With DD-r²SCANH, we obtain for YSH (#187) a theoretical direct gap E_g,dir of 3.343 eV. With HSE, we obtain for yttrium orthoaluminate (#148) a theoretical direct gap E_g,dir of 6.508 eV. Calculations on RbCdInI₆ (#149) with PBEsol0+SOC yield a theoretical direct gap E_g,dir of 3.008 eV. Calculations on Cd₃Se₂Te (#156) (+3% biaxial (0001) strain at constant perpendicular cell length) with rSCAN yield a theoretical direct gap E_g,dir of 0.512 eV. With MS0, we obtain for C₄F₁₂P₂ (#2) a theoretical direct gap E_g,dir of 4.713 eV. Calculations on Sn₂PbSi₅ (#111) (-2.25% strain along [001], no Poisson relaxation) with HSE yield a theoretical direct gap E_g,dir of 0.362 eV, a strain energy E_s of 4.642 meV atom⁻¹ and a uniaxial normal stress (compression negative) of -2.591 GPa. With HISS, we obtain for MgHgTe2 (Pmn21) a theoretical direct gap E_g,dir of 1.466 eV. Calculations on Ga2Al2N3P (Cmm2) with mBEEF yield a theoretical direct gap E_g,dir of 0.451 eV. With MN15, we obtain for γ-germanium(IV) nitride (uniaxially strained by +1.5% along [111]) a theoretical direct gap E_g,dir of 5.148 eV. With DD-r²SCANH+SOC, we obtain for RbCa₂Cl₅ (#71) (under +3.6% shear between [010] and [100]) a theoretical direct gap E_g,dir of 8.056 eV. Calculations on FrKBr₂ (#166) with r²SCAN yield a theoretical direct gap E_g,dir of 4.549 eV. With HSE, we obtain for YAl2B2N5 (Imm2) a theoretical direct gap E_g,dir of 2.369 eV. With HSE, we obtain for Sr₃Se₂Te (#164) a theoretical direct gap E_g,dir of 3.208 eV. Calculations on MgCuGaSe₃ (#8) with evGW0@r²SCAN yield a theoretical direct gap E_g,dir of 1.201 eV. Calculations on LuGaCO (#166) with HSE yield a theoretical direct gap E_g,dir of 2.375 eV. With r²SCAN, we obtain for ScAlN2 (P4/nmm) (at 4.5 GPa) a theoretical direct gap E_g,dir of 0.595 eV. With TASK, we obtain for Ga₂Se₂S (#8) (under biaxial strain of -4.5% in the (100) plane) a theoretical direct gap E_g,dir of 2.041 eV. With HSE, we obtain for CdPbSSe (P-6m2) a theoretical direct gap E_g,dir of 1.118 eV. Calculations on HfSi2C3 (P3m1) with LAK yield a theoretical direct gap E_g,dir of 1.574 eV. Calculations on SrPdCl₆ (#166) with HSE yield a theoretical direct gap E_g,dir of 1.968 eV. Calculations on SrCaAuP (#216) with LDA yield a theoretical direct gap E_g,dir of 0.712 eV. With CAM-B3LYP, we obtain for CsSnGaF₆ (#1) (uniaxially strained by -2.4% along [001]) (remark: doubtful: this method may have relaxed the cell to another structure than the given one) a theoretical direct gap E_g,dir of 9.158 eV. With HSE06+D3, we obtain for ICl3 (P-1) (at 6 GPa) a theoretical direct gap E_g,dir of 2.574 eV. With r²SCANh, we obtain for CdHgS₂ (#115) (under 8 GPa) a theoretical direct gap E_g,dir of 1.302 eV. With HSE, we obtain for SrPtO₃ (#63) a theoretical direct gap E_g,dir of 2.764 eV. With r²SCAN, we obtain for ZnCd3SSe2Te (Cm) (+3% uniaxial strain along [010], other dimensions held) a theoretical direct gap E_g,dir of 0.976 eV. With r²SCAN, we obtain for LaY₃Pd₄O₁₀ (#6) (under biaxial strain of -2.4% in the (001) plane) a theoretical direct gap E_g,dir of 1.773 eV. With HISS, we obtain for Al7PAs6 (R3m) (on the lattice of Ga7PAs6) a theoretical direct gap E_g,dir of 3.291 eV. With GGA-PBEsol, we obtain for MgYNO (#26) a theoretical direct gap E_g,dir of 1.366 eV. Calculations on SrCaO₂ (#123) with LDA yield a theoretical direct gap E_g,dir of 3.100 eV. With evGW@r²SCAN, we obtain for Na₂LiSe₃ (#8) a theoretical direct gap E_g,dir of 3.255 eV. Calculations on YPSe₄ (#2) (under 1 GPa) with rVV10 yield a theoretical direct gap E_g,dir of 0.846 eV.